HSE06 ΔSCF on r2SCAN+rVV10 geometries run on am-HfO2 with a surface F concentration of 6.7 at./nm², surface Hf atom (bonded to 7 O, and to F of the adsorbate; 4.5 Å below the adsorbate-free surface's top heavy atom) beside reacted F2 (split into 2 × F (on Hf)), coverage 0.84 per nm² (remark: its lab check passed, but had no case like this; one small patch, and a learned potential made the glass; the surface is metastable, as it has a lower form; other products may be lower; less sure for a transition metal in a compound) finished: hafnium 4f7/2 core-electron binding energy shift (ΔCEBE) from the same level in the substrate = 0.19 eV